Calculated properties

With HSE, we obtain for a (001) film of CaInF$_6$ (~13 Å thick, outermost F replaced by Br) a theoretical band gap of 0.0 eV.

Calculations on CsRb$_2$Ag$_3$AsP [R3m] with DD-r²SCANH yield a theoretical band gap of 2.3 eV.